PBEsol+DMFT gives Au$_5$Cr [Cmmm] (biaxial ε$_∥$ = -1.5%, (001) plane) a maximum dynamically screened moment of a d shell in the paramagnetic state of 4.464 μB and a highest instantaneous on-site magnetic moment of the d electrons of 4.528 μB.

PBEsol predicts that CuPt$_2$Mo [P4/mmm] has a density of states within about 0.2 eV of the Fermi energy of 0.518 states/eV per atom, an average Fermi velocity of 5.410 10⁵ m/s, a G$_{VRH}$ of 122.5 GPa, a Hill-averaged Young's modulus of 316.9 GPa, an elastic stiffness constant C$_{11}$ of 466.3 GPa and an elastic stiffness constant C$_{12}$ of 117.5 GPa.

LDA predicts that YBiO2I2 [P4mm] has an elastic stiffness constant C$_{33}$ of 31.48 GPa, an elastic stiffness constant C$_{44}$ of 14.04 GPa and a Poisson's ratio from the Hill-averaged bulk and shear moduli of 0.237.

PBEsol predicts that ZrHfGe$_2$O$_8$ [I$\bar{4}$m2] (biaxial ε$_∥$ = +1.5%, (100) plane) (remark: without LO-TO splitting) has a highest phonon wavenumber at q = 0 (without LO–TO splitting) of 865 1/cm.